Calculated properties

We ran r2SCAN on a $\mathrm{Li_{Zn}}$-$\mathrm{H_{i}}$ pair in ZnO (charge 0) (remark: such values missed their lab check, which had only other elements) and found that its Zn 2p BE(defective) − BE(pristine), initial state only, 3-atom mean for the lower-valued of 2 kinds of site at 3.2 Å from the defect centre is -0.14 eV, its initial-state Zn 2p core-level binding energy shift relative to the pristine crystal, averaged over 3 atoms at 3.2 Å from the defect center (higher value of 2 inequivalent site types at that distance) is 0.27 eV and its initial-state Zn 2p core-level binding-energy shift relative to the perfect crystal, averaged over 3 atoms 3.4 Å from the defect center is 0.00 eV.